Simulation summary

GFN1-xTB (tight binding) gives Nb₅Se₄ (I4/m) (+3% biaxial strain in the (110) plane, other dimensions held) an electronic density of states near the Fermi level (within about 0.2 eV) of 1.800 states/eV per atom.
SCAN gives AuRb₅O₂Se (P4/mmm) an electron band mass of 0.93 m₀.
MS-B86bl predicts that GaV₃C (Pm3̄m) has an electronic density of states near the Fermi level (within about 0.2 eV) of 0.854 states/eV per atom, a spin polarization near the Fermi level of 19.70 % and a largest single-site spin moment (m_max) of 0.694 μ_B.
HSE06 gives Pd₄Pt₃ (R3) (on the lattice of Pt3Ni4) an electronic density of states near the Fermi level (within about 0.2 eV) of 1.175 states/eV per atom.
M06-SX gives CsKNa2Hg4P4 (I4mm) a computed Eg (direct) of 0.402 eV.
PBEsol gives NiCo₂Fe₄Mn (I4/mmm) an elastic tensor component C44 of 130.5 GPa, a polycrystalline Poisson's ratio ν (Hill average) of 0.319, a polycrystalline longitudinal elastic wave velocity vl of 6.004 km/s, a transverse acoustic velocity vT in polycrystalline form of 3.095 km/s and a Debye temperature from elastic wave velocities of 463.5 K.
r²SCAN+rVV10+SOC predicts that Pb₃SSeTe (Imm2) (remark: doubtful: it includes the strain energy of another functional's geometry) has a formation energy of -0.50 eV per atom.
PBEsol gives FePt4AgGa2 (P4/mmm) (remark: not the ground state) a volume of 14.6 Å³/atom.
HSE12 gives GaIn₅Sb₅As (P3m1) (+1.5% biaxial strain in the (0001) plane) a computed bandgap energy of 0.24 eV.
HSE06+D3 gives Te₂Se (R3m) an a of 4.038 angstrom, a length of lattice vector c of 19.58 angstrom, a ρ_calc of 6.021 g/cm3, an avg. NN distance rNN of 2.868 angstrom, a shortest Se nearest-neighbour distance of 2.814 angstrom and a d_max from Se to its first coordination shell of 2.814 angstrom.
PBEsol gives AlKSeS (P1̄) (P-1 order with 71% unlike pairs) a volume of 27.9 Å³/atom.
OFR2 gives Be2Cd3SSe4 (I-4m2) (+1.5% biaxial strain in the (001) plane) a reciprocal of the direction-averaged inverse hole effective mass of 0.328 m₀.
CAM-B3LYP predicts that Sr2BiI (R-3m) has a volume of 41.7 Å³/atom.
evGW0@PBEsol gives Zn₆SSeTe₄ (Cm) a computed Eg (direct) of 2.121 eV.
r2SCAN predicts that Hf4C2AsSe (P-6m2) (-2.25% biaxial strain in the (0001) plane, other dimensions held) has an electronic density of states near the Fermi level (within about 0.2 eV) of 0.283 states/eV per atom, an E_strain of 21.42 meV/atom and an average in-plane normal stress (+ tensile, − compressive) of -10.05 GPa.
SOGGA predicts that Pb₂ZnFeO₆ (R3) (+1.5% uniaxial strain along [0001]) has a magnetization M of 0.41 μB per atom.